## Cs3K4S4Tl [No. 6]
GGA-PBEsol results
remark: doubtful: the cell and its end members may not have kept one structure
enthalpy of mixing ΔH_mix from the Pnma end members CsKS and TlKS: 19.63 meV per atom

## CsTlK2S2 [Pmn21]
GGA-PBEsol results
remark: doubtful: the cell and its end members may not have kept one structure
enthalpy of mixing ΔH_mix from the Pnma end members CsKS and TlKS: 1.890 meV per atom

## CsK4S4Tl3 [No. 6]
HSE results
remark: doubtful: it includes the strain energy of another functional's geometry
enthalpy of mixing ΔH_mix from the Pnma end members CsKS and TlKS: 19.50 meV per atom